Calculated properties

G0W0@ωB97X-D3(BJ)//ωB97X-D3(BJ) run on gaseous GaH3(NCMe), name: (acetonitrile)trihydridogallium (remark: not checked against measurements) finished: binding energy of occupied level 2 counted down from the HOMO, degenerate levels counted once = 13.1 eV, binding energy of occupied level 3 counted down from the HOMO, degenerate levels counted once = 13.9 eV, binding energy of occupied level 4 counted down from the HOMO, degenerate levels counted once = 16.6 eV, binding energy of occupied level 5 counted down from the HOMO, degenerate levels counted once = 17.2 eV, binding energy of occupied level 6 counted down from the HOMO, degenerate levels counted once = 18.6 eV, binding energy of occupied level 7 counted down from the HOMO, degenerate levels counted once = 24.8 eV
G0W0@ωB97X-D3(BJ)//ωB97X-D3(BJ) run on gaseous Ga(EtCp), name: (ethylcyclopentadienyl)gallium (remark: not checked against measurements) finished: binding energy of occupied level 2 counted down from the HOMO, degenerate levels counted once = 8.7 eV, binding energy of occupied level 3 counted down from the HOMO, degenerate levels counted once = 8.9 eV, binding energy of occupied level 4 counted down from the HOMO, degenerate levels counted once = 12.1 eV, binding energy of occupied level 5 counted down from the HOMO, degenerate levels counted once = 12.2 eV, binding energy of occupied level 6 counted down from the HOMO, degenerate levels counted once = 13.2 eV, binding energy of occupied level 7 counted down from the HOMO, degenerate levels counted once = 13.5 eV
G0W0@ωB97X-D3(BJ)//ωB97X-D3(BJ) run on gaseous GaF3(SMe2), name: (dimethyl sulfide)trifluorogallium (remark: not checked against measurements) finished: binding energy of occupied level 2 counted down from the HOMO, degenerate levels counted once = 13.1 eV, binding energy of occupied level 3 counted down from the HOMO, degenerate levels counted once = 13.6 eV, binding energy of occupied level 4 counted down from the HOMO, degenerate levels counted once = 13.7 eV, binding energy of occupied level 5 counted down from the HOMO, degenerate levels counted once = 14.4 eV, binding energy of occupied level 6 counted down from the HOMO, degenerate levels counted once = 14.5 eV, binding energy of occupied level 7 counted down from the HOMO, degenerate levels counted once = 14.9 eV
G0W0@ωB97X-D3(BJ)//ωB97X-D3(BJ) run on gaseous Al(SH)3, name: tris(sulfanyl)aluminium (remark: not checked against measurements) finished: binding energy of occupied level 2 counted down from the HOMO, degenerate levels counted once = 11.1 eV, binding energy of occupied level 3 counted down from the HOMO, degenerate levels counted once = 11.4 eV, binding energy of occupied level 4 counted down from the HOMO, degenerate levels counted once = 13.0 eV, binding energy of occupied level 5 counted down from the HOMO, degenerate levels counted once = 14.7 eV, binding energy of occupied level 6 counted down from the HOMO, degenerate levels counted once = 15.0 eV, binding energy of occupied level 7 counted down from the HOMO, degenerate levels counted once = 22.5 eV
G0W0@ωB97X-D3(BJ)//ωB97X-D3(BJ) run on gaseous AlH2F, name: fluorodihydridoaluminium (remark: not checked against measurements) finished: binding energy of occupied level 2 counted down from the HOMO, degenerate levels counted once = 14.0 eV, binding energy of occupied level 3 counted down from the HOMO, degenerate levels counted once = 15.2 eV, binding energy of occupied level 4 counted down from the HOMO, degenerate levels counted once = 16.8 eV, binding energy of occupied level 5 counted down from the HOMO, degenerate levels counted once = 36.2 eV